Compound & Case & Functional & Remark & Bader charge of the attacked S [e] & Bader charge of the leaving S [e] & Bader charge of the molecule's Br [e] & Bader charge of the transferred H [e] \\
\hline
GeS$_2$ in the amorphous state & reaction S-S + HBr → S-Br + H-S of one molecule with one S-S bond, at one 2.06 Å bond picked for a low product, with the attacked S bonded to 1 S and 1 Ge, and the leaving S to 1 S and 1 Ge at an angle of 114° to the bond, in the product & r2SCAN+rVV10 & a learned potential made the glass & -0.25 & -0.37 & -0.08 & 0.04 \\